Simulation summary

crystal  symmetry  case  theory  remark  ¹⁷⁷Hf isotropic hyperfine parameter a_iso [MHz]  dipolar ¹⁷⁷Hf hyperfine coupling constant T (A∥ = a_iso + 2T) [MHz]
monoclinic HfO2  P21/c  Ca on Hf's site next to interstitial H, charge 0, spin 1/2, about C1 symmetry, nucleus: Hf with 7 O at 2.05 to 2.28 Å, 2.12 Å from the atom with the most spin  DD-PBE0 on HSE06 geometries  this charge is never the stable one; the isotropic part lacks core polarization  -15.8  -0.62